DFT results

Calculations on a N vacancy adjacent to a C-for-Si substitution in β-silicon nitride (charge 0, spin 1/2, on the N site with 3 Si at a mean 1.73 Å, about Cs symmetry, nucleus: Si with 4 N at 1.73 to 1.74 Å, 5.17 Å from the atom with the most spin, mean of 2 alike) with PBEsol on HSE06 geometries (remark: the isotropic part lacks core polarization) yield an isotropic ²⁹Si hyperfine coupling a of -8.10 MHz and an axial ²⁹Si hyperfine coupling b (A∥ = a + 2b) of -0.45 MHz.
Calculations on an N atom (bonded to 2 H and N, and to Si of the surface) of intact adsorbed N2H4 on CoSi2(111) (bare, Si-Co-Si termination) (surface concentration Γ = 0.91 nm⁻²) with r2SCAN on r2SCAN+rVV10 geometries yield a Bader charge of N (ground state) of -1.06 e, a Bader charge of N (with the core hole, counting its charge) of -1.13 e and an adsorbate's gain of Bader electrons with the core hole (which overstates the charge transfer) of 0.40.
Calculations on a Cl atom (in Cl3Si; bonded to Si; one of 2 alike) of reacted SiCl4 (split into Cl3Si (on Al and Ni) and Cl (on Al and Ni)) on clean (110)-oriented NiAl surface (surface concentration Γ = 1.08 nm⁻²) with r2SCAN+rVV10 (remark: other products may be lower) yield a bond length Cl-Si of 2.07 Å and a height above the adsorbate-free surface's top heavy atom of 3.3 Å.
With scalar-relativistic ωB97M-V, we obtain for the neon–mercury neutral-atom pair in isolation (lowest-lying state found, central collision (b = 0), energy in the centre-of-mass frame) (remark: not checked against measurements) a distance of closest approach (at 1 eV) of 2.184 Å, a distance of closest approach (at 3 eV) of 1.879 Å, a distance of closest approach (at 10 eV) of 1.560 Å, a distance of closest approach (at 30 eV) of 1.291 Å, a distance of closest approach (at 100 eV) of 1.005 Å and a distance of closest approach (at 300 eV) of 0.759 Å.
Calculations on a Zn atom (bonded to 4 O at 1.86 to 2.12 Å) in amorphous In-Ga-Zn oxide (In:Ga:Zn = 1:1:4) (defect-free, quenched sample 2) with LAK on r2SCAN geometries (remark: such values missed their lab check; a learned potential made the glass) yield a quadrupole coupling C_Q of ⁶⁷Zn of 34.7 MHz.
With r²SCAN, we obtain for Cu_i at the As core of the Lomer edge dislocation in GaAs (gallium(III) arsenide) [No. 216] (Burgers vector 1/2⟨110⟩, line along ⟨110⟩, glide plane (001), core structure: 5/7 ring, one defect per 16.0 Å of line) (remark: this method missed its lab check in Si; includes the potential of a charged line, which depends on the cell; the crystal between the cell's cores is strongly sheared) a binding energy to the dislocation (positive if they attract, charge +1) of 0.15 eV.
With DD-r2SCAN, we obtain for a C-for-O substitution in polar orthorhombic hafnia [No. 29] (lowest-energy configuration for each charge state) (remark: the supercell may bias an open shell's anisotropy; not checked against measurements) a slope of the formation energy with tensile biaxial strain in the (001) plane (charge -1, Fermi level at the valence band top) of -175 meV/% and a slope of the formation energy with tensile strain under uniaxial stress along [100] (charge -1, Fermi level at the valence band top) of -45 meV/%.
Calculations on rutile TiO2 with 1 Ti replaced by Al and 1 by Ta in a supercell of 8 formula units (lowest-energy arrangement considered, -2% biaxial epitaxial strain, (110) film, space group Cm, ideal rutile axes ordered a ≤ b, single-domain state at 0 K with strain held fixed) with r2SCAN+rVV10 with PBEsol's Born charges and ε∞ (remark: this method missed its lab check; for one orientation of the dopants; the cell is polar, so this may be a frozen ferroelectric's response; undoped rutile TiO2 comes out much too soft) yield a permittivity between fields of ±1 MV/cm (normal to the film) of 103, a polarization induced by 1 MV/cm (normal to the film, in the stiffer sense) of 8.43 μC/cm² and an energy density stored at 1 MV/cm (normal to the film, in the stiffer sense) of 4.09 J/cm³.
Calculations on fcc Al(100) with 7.8 O atoms per nm², deposited at random and annealed (mean of 2 samples, 128 Å² surface cell) with r²SCAN yield a mean Al-O bond length between added atoms and the substrate of 1.85 Å.
Calculations on wurtzite AlN co-doped with Ca (16.7% of cation sites) and Zr (16.7% of cation sites) ((0001)-oriented film at -3% biaxial strain, single Al32Ca8Zr8N48 special quasirandom structure) with LDA (remark: not checked against measurements) yield a lattice constant a of 3.187 Å and a lattice constant c of 5.254 Å.
Calculations on the etch step (*Si)SiF3 → *SiF + SiF2(g) (SiF2 leaving; once the site has reacted with 2 F2) on mono-F-terminated Si(111), one F per top-layer Si (periodic surface cell, 1.15 nm² in area) with r2SCAN+rVV10 (remark: this method missed its lab check on barriers; an adsorbed atom starts beneath the surface; the saddle may be that of another motion) yield an activation barrier of 1.90 eV, a reverse barrier (from the adsorbed products) of 0.29 eV and an overall barrier (largest rise from any state to a later one, desorption included) of 2.04 eV.
Calculations on the gas-phase reaction InMe2Cl → InMe2 + Cl with ωB97M-V//PBE0-D3(BJ) (remark: not checked against measurements) yield a bond dissociation enthalpy at 298 K of 425.4 kJ/mol, a Gibbs energy of reaction at 298 K and 1 bar of 385 kJ/mol, a Gibbs energy of reaction at 500 K and 1 bar of 357 kJ/mol and a Gibbs energy of reaction at 700 K and 1 bar of 329 kJ/mol.
Calculations on SiClI3(ads) → SiI3(ads) + Cl(ads) on TiSi(210) (Si termination, b < c < a setting) with harmonic transition-state theory on r2SCAN+rVV10//rev-vdW-DF2 (remark: the same calculation in rev-vdW-DF2 missed its lab check on barriers; an earlier saddle may be higher; it probably has a faster way to split; no saddle was found on the path) yield a log10 of the reaction probability per collision from the gas (300 °C) of 0.0.
Calculations on Zn on Si's site in 4H-SiC [P63mc] (on the 2b site with 4 C neighbours at a mean 1.89 Å) with r²SCAN (remark: this charge state isn't settled) yield a distance from the Zn atom to its nearest neighbour, C (charge 0) of 1.98 Å and a displacement of the Zn atom from the lattice site (charge 0) of 0.05 Å.
Calculations on Nb on Si's site in alpha-quartz SiO2 [P3221] (charge 0, spin 1/2, about C2 symmetry, nucleus: Nb with 4 O at 1.89 to 1.90 Å, part of the defect and with the most spin) with PBEsol on HSE06 geometries yield a net spin on the atom (in its Voronoi cell) of 0.720 electrons.
Calculations on Ti-doped antipolar orthorhombic Pbca HfO2 with 6.25% of the cation sites occupied by Ti (film constrained in plane to the (111) net of the polar phase, biaxially strained by +1%, own lowest-energy orientation, alloy modeled by one Hf30Ti2O64 SQS) with PBEsol (remark: not checked against measurements) yield a theoretical band gap (counting any defect levels) of 2.96 eV.
Calculations on the H interstitial adjacent to a Li-for-Zn substitution in InGaZnO4 (IGZO) [No. 10] (ordered cation arrangement, net magnetization 1 μB (q = +1), 0 μB (q = 0)) with DD-r2SCAN (remark: from an extrapolated curve; such barriers missed their lab check, and real ones can be far lower) yield a Marcus capture barrier (electron capture at charge +1) of 0.97 eV, a classical capture barrier from the configuration-coordinate curves (hole capture at charge 0) of 0.02 eV and a Marcus capture barrier (hole capture at charge 0) of 0.03 eV.
With rev-vdW-DF2, we obtain for CCHC adsorbed on Rh(111) precovered with 13.9 O per nm² (1.01 nm² cell) (remark: this method missed its lab check on clean surfaces; the surface itself rearranges; the layer rearranges into a higher form than its reference, and a lower one may exist; an adsorbed state may be short-lived) a formation energy (against CH4(g) and H2(g)) of 7.35 eV and a change in adsorption energy from the clean surface (positive if weaker) of 3.50 eV.
Calculations on the oxidation of the Ge-Si bond in the SiGe cluster model Ge(SiH3)2F-SiH3 by aqueous peracetic acid (3 more waters included explicitly, 1 mol dm⁻³ etchant, oxidation proceeds stepwise) with r2SCAN-D4/SMD//B3LYP-D4 (remark: this method missed its lab check; ωB97M-V's barriers for Ge and SiGe are far above those from measured etch rates) yield a Gibbs energy barrier at 25 °C (largest rise from the reactants or any minimum reached first) of 62.1 kJ/mol and a log10 of the Eyring rate per bond in s⁻¹ (25 °C, 1 mol/L of etchant) of 1.9.
Calculations on HfCl4 adsorbed on a full inhibitor layer of 1,3-diisopropylimidazol-2-ylidene (bound by IiPr → C9H15N2* + ½ H2; 1.3 per nm²) on bare W(110) (1.48 nm² cell) with transition-state theory on r2SCAN+rVV10 (remark: not checked against measurements; with estimated vibrations) yield a Arrhenius activation energy of molecular desorption (250 °C) of 2.30 eV, a log10 of the prefactor of molecular desorption in s⁻¹ (250 °C) of 18.3, a log10 of the rate constant of molecular desorption in s⁻¹ (150 °C) of -9.1, a log10 of the rate constant of molecular desorption in s⁻¹ (250 °C) of -3.9 and a log10 of the rate constant of molecular desorption in s⁻¹ (350 °C) of -0.3.
With scalar-relativistic r2SCAN, we obtain for the palladium–gold neutral-atom pair in isolation (lowest-energy state found, with respect to the isolated atoms) (remark: not checked against measurements) an interaction energy (0.4 Å apart) of 8109.7 eV, an interaction energy (0.45 Å apart) of 5635.2 eV, an interaction energy (0.5 Å apart) of 4031.7 eV, an interaction energy (0.6 Å apart) of 2215.4 eV, an interaction energy (0.7 Å apart) of 1273.9 eV and an interaction energy (0.8 Å apart) of 745.0 eV.
With r²SCAN, we obtain for Al3Sc [Pm-3m] (L12 structure, in tension along [110], other stresses relaxed) a transverse strain (perpendicular to the load and to [001], at 1% tensile strain) of -0.1 %, a transverse strain (perpendicular to the load and to [001], at 2.5% tensile strain) of -0.4 %, a transverse strain (perpendicular to the load and to [001], at 5% tensile strain) of -0.8 %, a transverse strain (perpendicular to the load and to [001], at 7.5% tensile strain) of -1.2 %, a transverse strain (perpendicular to the load and to [001], at 10% tensile strain) of -1.5 % and a transverse strain (perpendicular to the load and to [001], at 12.5% tensile strain) of -1.7 %.
With r2SCAN-D4//ωB97X-D3(BJ), we obtain for the reaction CoF3(g) → CoF2(g) + F(g) (remark: not checked against measurements) a bond dissociation energy at 0 K of 3.67 eV.
Calculations on the initial uptake of MoCl5 after the inhibitor aniline (100 Pa; a layer with a one-molecule gap in each cell wherever it stays) on bare WC(0001), ending in W versus amorphous SiO2 with 4.1 OH per nm² (precursor pressure at the surface 10 Pa) with transition-state theory on rev-vdW-DF2//r2SCAN+rVV10 (no better than guessing on published processes) (remark: this method missed its lab check on sticking probabilities; first steps on ideal surfaces, not a film's selectivity; one patch of a glass that a learned potential made; the slab has a lower form; this approach missed its lab check on selectivity; uptake on SiO2 may be too low; uptake on WC(0001) is rough) yield a log10 of the uptake rate on WC(0001) over that on SiO2 (250 °C) of 2, a log10 of the uptake rate on WC(0001) over that on SiO2 (400 °C) of 2.5 and a log10 of the uptake rate on WC(0001) over that on SiO2 (550 °C) of 2.8.